First-principles data

compound; system; theory; remark; result
interstitial H near the interface of SiO2 on 4H-SiC(1-100); 2.9 Å into the 4H-SiC from interface 1, bonded to 1 C + 1 Si at charge +1, bonded to 3 Si at charge -1; HSE; one site in one model; "total spin magnetic moment (q = +1) 0.00 μB; minimum bond length at the H atom (H–C bond), charge state +1 1.092 Å; Q(H) from IAO analysis, charge state +1 0.11 e"
Ti on W's site beside an adatom of H in free-standing monolayer 2H-WSe2; -; HSE; "the same atoms are lower as another defect; the spin is unsure; such sites, shapes and spins missed their lab check"; net magnetic moment from spin at q = +1 2 μB
oxygen vacancy near the Al2O3/Al0.25Ga0.75N(0001) interface; 3.6 Å deep in a-Al2O3 on Ga-face Al0.25Ga0.75N (0001), interface 1, 3 Al neighbours; HSE; one site in one model; "total spin magnetic moment (q = +2) 0.00 μB; d_min(Al–Al) across the vacancy, q = +2 3.53 Å"
Si dangling bond backed by two O and one Si near the SiO2/Si(110) interface; 1.4 Å deep in a-SiO2, measured from interface 1; HSE; one site in one model; "total spin magnetic moment (q = -1) 0.00 μB; minimum bond length at the Si atom (Si–O bond), charge state -1 1.684 Å; Q(Si) from IAO analysis, charge state -1 0.68 e"
Na_Mo in free-standing monolayer 2H-MoS2; -; HSE; such sites, shapes and spins missed their lab check; "net magnetic moment from spin at q = +1 0.0 μB; nearest-neighbour Na–S distance in charge state +1 2.61 Å; QB(Na) at q = +1 0.81 e; net magnetic moment from spin at q = 0 1 μB; nearest-neighbour Na–S distance in charge state 0 2.59 Å; QB(Na) at q = 0 0.81 e"
an O vacancy near the interface of HfO2/SiO2 on Si(001); 2.1 Å into the amorphous SiO2 from interface 2, the first interface of SiO2 with HfO2, at a site bonded to 2 Si; HSE; one site in one model; "total spin magnetic moment (q = +1) 1 μB; d_min(Si–Si) across the vacancy, q = +1 5.10 Å; largest Hirshfeld atomic magnetic moment, on Si, in charge state +1 0.66 μB"
missing O atom with 2 H atoms added, near the boundary of amorphous HfO2 on amorphous In2O3; 0.0 Å deep in a-HfO2, measured from interface 1; HSE; "one site in one model; the passivant doesn't stay bonded at the defect; its depth differs with its charge"; total spin magnetic moment (q = +4) 0.00 μB
H_i near the SiO2/Si0.75Ge0.25(110) interface, Si0.75Ge0.25 coherently strained to Si; 0.6 Å into the Si0.75Ge0.25 from interface 2, bonded to 1 O at charge +1, bonded to 1 Si at charge -1; HSE; "one site in one model; its depth differs with its charge"; "total spin magnetic moment (q = +1) 0.00 μB; minimum bond length at the H atom (H–O bond), charge state +1 0.973 Å; Q(H) from IAO analysis, charge state +1 0.44 e"